Formula	Symmetry	Method	Electron eff. mass (ab plane) [mₑ]	Electron effective mass me* along the c direction [mₑ]
rhombohedral magnesium scandium tantalum oxide Mg2ScTaO6	No. 146	r²SCAN	2.7	3.6